Computed values

When the (110) surface of Cs$_{2}$HfO$_{3}$ in Cmcm, no. 63 is calculated with r²SCAN, the ionization potential is 3.23 eV.
When CuCdIn$_{4}$ in P4/mcc, no. 124 is calculated with r2SCAN+rVV10, the volume is 21.7 Å³ per atom.
When the (213) surface of β-strontium disilicide is calculated with r²SCAN, the work function is 3.01 eV.
We ran r2SCAN+rVV10 on Ca$_{2}$Cu$_{2}$HfS$_{5}$ in C2/m, no. 12 and found that its net magnetic moment is 0.00 μB per atom.
When Ca$_{2}$Ga$_{2}$O$_{2}$Se$_{3}$ in P$\bar{3}$m1, no. 164 is calculated with r²SCAN, the volume is 21.4 Å³ per atom.
When NbV4Ni4P4 in I4/m is calculated with r²SCAN (remark: the magnetic order is undecided), the net magnetic moment is 0.00 μB per atom.
When Hf$_{7}$ZrO$_{16}$ in P1, no. 1 is calculated with HSE06, the computed band gap is 5.93 eV.
When the (001) surface of ZrSnTe in P4/nmm, no. 129 is calculated with r²SCAN, the adsorption energy of whole N2 in r2SCAN is -0.12 eV.
When In2TeS2 in Cc is calculated with derived from HSE06, and from the study of self-trapping (r2SCAN+rVV10, with the carrier's self-interaction removed), with any spin-orbit correction, the computed band gap, with any spin-orbit shift, less the depth of the self-trapped hole's level is 0.96 eV.
We ran r²SCAN on Nb5Mo5Si6 in Cm and found that its mean energy of a set of vacancies is 1.93 eV.
When GaAlBi$_{2}$ in I$\bar{4}$2d, no. 122 is calculated with r2SCAN+rVV10, the density is 6.73 g/cm³, the energy above competing phases is 19 meV/atom, the cohesive energy is 2.95 eV/atom and the states at Fermi level is 0.00 per eV per atom.
When ZnHfN$_{2}$ in P3m1, no. 156 is calculated with DD-RSH-CAM with spin-orbit coupling, the computed band gap is 3.56 eV.
We ran r²SCAN on the (211) surface of tetragonal double perovskite Sr$_{2}$GaSbO$_{6}$ (remark: may be polar) and found that its surface energy is 1.43 J/m².
We ran r²SCAN on the (100) surface of K3BiTe3 in P213 and found that its surface energy is 0.20 J/m².
When Na2PbNiO4 in P2/m is calculated with r²SCAN, the net magnetic moment is 0.00 μB per atom.
When BaNiSi in P2$_{1}$/c, no. 14 is calculated with r²SCAN, the density is 5.22 g/cm³, the energy above competing phases is 15 meV/atom, the cohesive energy is 4.31 eV/atom and the states at Fermi level is 0.47 per eV per atom.